Computed values

- WVSn₂S₈ (space group C2/m): PBEsol heat of formation -0.54 eV per atom
- BaSnF₄ (space group P4/nmm), +2% uniaxial strain along [110]: PBE+D3(BJ) atomic volume 17.6 Å3/atom
- HfGeO₄ (space group Pc): LDA heat of formation -2.97 eV per atom
- ZrNiGeSi (space group Pm): PBEsol heat of formation -0.46 eV per atom